Within transition-state theory on optB88-vdW//r2SCAN+rVV10, the reaction Ru(EtCp)2 → C14H17Ru* + H* (by C-H scission; Ru(EtCp)2 = bis(ethylcyclopentadienyl)ruthenium) at a full inhibitor layer of bis(dimethylamino)dimethylsilane (bound by SiMe2(NMe2)2 → SiC6H17N2* + ½ H2; 2.0 per nm²) on bare (110) face of molybdenum (1.54 nm² cell, gas at 10 Pa) (remark: not checked against measurements; an unconfirmed saddle; assumes that the H is carried off; the inhibitors move aside, over an unknown barrier; with estimated vibrations) is found to have a log10(r_net / s⁻¹) per site at 150 °C, competing reactions neglected of -1.1, a log10(r_net / s⁻¹) per site at 250 °C, competing reactions neglected of -1.2 and a log10(r_net / s⁻¹) per site at 350 °C, competing reactions neglected of -1.2.

The reaction [C5H9O2]* + Ru(EtCp)2 → EtCp* + [C5H9O2]Ru(EtCp) (Ru(EtCp)2 = bis(ethylcyclopentadienyl)ruthenium) at a full inhibitor layer of pivalic acid (bound by tBuCOOH + OH* → C5H9O2* + H2O; 2.8 per nm²) on a-SiO₂ with a surface OH coverage of 4.1 per nm² (1.45 nm² cell, gas at 10 Pa) was studied in transition-state theory on optB88-vdW//r2SCAN+rVV10 (remark: not checked against measurements; from a constrained structure, not a true saddle; one patch of a glass that a learned potential made; the final products' energy is unknown; the slab has a lower form; with estimated vibrations), where its log10(r_net / s⁻¹) per site at 150 °C, competing reactions neglected equals -46.7, its log10(r_net / s⁻¹) per site at 250 °C, competing reactions neglected equals -38.4 and its log10(r_net / s⁻¹) per site at 350 °C, competing reactions neglected equals -32.8.

Within transition-state theory on r2SCAN+rVV10, the reaction [C2H5O]* + Hf(NMe2)4 → NMe2* + [C2H5O]Hf(NMe2)3 (Hf(NMe2)4 = tetrakis(dimethylamido)hafnium) at a full inhibitor layer of ethanol (bound by EtOH → C2H5O* + ½ H2; 5.7 per nm²), less one molecule per cell, on bare (0001) face of ruthenium (1.57 nm² cell, gas at 10 Pa) (remark: not checked against measurements; from a constrained structure, not a true saddle; the separated products may be too high; the top may be a constrained point on the way into the layer; with estimated vibrations) is found to have a log10(r_net / s⁻¹) per site at 150 °C, competing reactions neglected of -14.4, a log10(r_net / s⁻¹) per site at 250 °C, competing reactions neglected of -12.9 and a log10(r_net / s⁻¹) per site at 350 °C, competing reactions neglected of -11.9.

The reaction OH* + PhSH → SPh* + H2O (PhSH = benzenethiol) on a-HfO₂ with a surface OH coverage of 6.7 per nm² (1.19 nm² cell, gas at 10 Pa) was studied in transition-state theory on optB88-vdW//r2SCAN+rVV10 (remark: r2SCAN+rVV10 missed its lab check on sticking probabilities; an approximate top, which may be no true saddle; one patch of a glass that a learned potential made; the product can fall back, so it assumes a further step that takes 1 s; with estimated vibrations), where its log10(r_net / s⁻¹) per site at 150 °C, competing reactions neglected equals -3.6, its log10(r_net / s⁻¹) per site at 250 °C, competing reactions neglected equals -4.8, its log10(r_net / s⁻¹) per site at 350 °C, competing reactions neglected equals -3.7 and its log10(r_net / s⁻¹) per site at 450 °C, competing reactions neglected equals -2.8.

The reaction [C4H11N]* + MoO2Cl2 → [C4H11N]·MoO2Cl2 at a full inhibitor layer of butylamine (bound by BuNH2 → C4H11N*; 1.7 per nm²) on a-Si₃N₄ surface bearing 4.3 NH₂ groups and 4.3 NH groups per nm² (1.16 nm² cell, gas at 10 Pa) was studied in transition-state theory on optB88-vdW//r2SCAN+rVV10 (remark: not checked against measurements; an unconfirmed saddle; its edge-sharing tetrahedra may be unusually reactive; one patch of a glass that a learned potential made; the slab has a lower form; with estimated vibrations), where its log10(r_net / s⁻¹) per site at 250 °C, competing reactions neglected equals 3.3, its log10(r_net / s⁻¹) per site at 400 °C, competing reactions neglected equals 4.2 and its log10(r_net / s⁻¹) per site at 550 °C, competing reactions neglected equals 4.1.

The reaction C3H9OSi* + H2O → C3H10OSi + OH* at a full inhibitor layer of (dimethylamino)trimethylsilane (bound by SiMe3(NMe2) + H* → SiC3H9* + C2H7N; 2.7 per nm²) on a-Al₂O₃ with a surface OH coverage of 7.2 per nm² (1.11 nm² cell, gas at 10 Pa) was studied in transition-state theory on ωB97M-V//r2SCAN+rVV10 (remark: r2SCAN+rVV10 missed its lab check on layers' densities and losses; a higher saddle may lie on the way; one patch of a glass that a learned potential made; other bonds change too; the slab has a lower form), where its log10(r_net / s⁻¹) per site at 150 °C, competing reactions neglected equals -5.7, its log10(r_net / s⁻¹) per site at 250 °C, competing reactions neglected equals -4.6, its log10(r_net / s⁻¹) per site at 350 °C, competing reactions neglected equals -3.7 and its log10(r_net / s⁻¹) per site at 450 °C, competing reactions neglected equals -3.1.

The reaction Hacac → C5H7O2* + H* (by C-H scission; Hacac = acetylacetone (enol)) on bare (110) face of tungsten (1.13 nm² cell, gas at 10 Pa) was studied in transition-state theory on r2SCAN+rVV10 (remark: this method missed its lab check on sticking probabilities), where its log10(r_net / s⁻¹) per site at 150 °C, competing reactions neglected equals 4.4, its log10(r_net / s⁻¹) per site at 250 °C, competing reactions neglected equals 4.4, its log10(r_net / s⁻¹) per site at 350 °C, competing reactions neglected equals 4.3 and its log10(r_net / s⁻¹) per site at 450 °C, competing reactions neglected equals 4.3.

The reaction O-H* + HfCp2Cl2 → O-Hf(C5H5)2Cl* + HCl (HfCp2Cl2 = dichlorobis(cyclopentadienyl)hafnium) on TiN(111) ending in a complete oxygen layer at the would-be nitrogen sites, with every third O atom bonded to H (0.93 nm² cell, gas at 10 Pa) was studied in transition-state theory on optB88-vdW//r2SCAN+rVV10 (remark: r2SCAN+rVV10 missed its lab check on sticking probabilities; a lower path may exist), where its log10(r_net / s⁻¹) per site at 150 °C, competing reactions neglected equals -6.1, its log10(r_net / s⁻¹) per site at 250 °C, competing reactions neglected equals -5.5, its log10(r_net / s⁻¹) per site at 350 °C, competing reactions neglected equals -5.0 and its log10(r_net / s⁻¹) per site at 450 °C, competing reactions neglected equals -4.7.

The reaction [C5H7O2]* + MoCl5 → Cl* + [C5H7O2]MoCl4* at a full inhibitor layer of acetylacetone (enol) (bound by Hacac + OH* → C5H7O2* + H2O; 2.0 per nm²) on amorphous TiO2 with 4.1 OH per nm² (1.46 nm² cell, gas at 10 Pa) was studied in transition-state theory on optB88-vdW//r2SCAN+rVV10 (remark: not checked against measurements; from a constrained structure, not a true saddle; in the adsorbed product the ligand only bridges to the surface; one patch of a glass that a learned potential made; the constraint may raise the top; the product can fall back, so it assumes a further step that takes 1 s; with estimated vibrations), where its log10(r_net / s⁻¹) per site at 250 °C, competing reactions neglected equals -3.4, its log10(r_net / s⁻¹) per site at 400 °C, competing reactions neglected equals -5.8 and its log10(r_net / s⁻¹) per site at 550 °C, competing reactions neglected equals -7.3.

The reaction O-H* + Hf(NMe2)4 → O-Hf(NMe2)3* + HNMe2 (with further changes of bonds; Hf(NMe2)4 = tetrakis(dimethylamido)hafnium) on 4H-SiC(0001), with one OH on each top Si atom (0.98 nm² cell, gas at 10 Pa) was studied in transition-state theory on ωB97M-V//r2SCAN+rVV10 (remark: r2SCAN+rVV10 missed its lab check on sticking probabilities; includes a surface proton's move; no saddle was found; on the hexagonally stacked one of this polytype's two terraces; other bonds change too), where its log10(r_net / s⁻¹) per site at 150 °C, competing reactions neglected equals 4.1, its log10(r_net / s⁻¹) per site at 250 °C, competing reactions neglected equals 4.0, its log10(r_net / s⁻¹) per site at 350 °C, competing reactions neglected equals 3.0 and its log10(r_net / s⁻¹) per site at 450 °C, competing reactions neglected equals 1.6.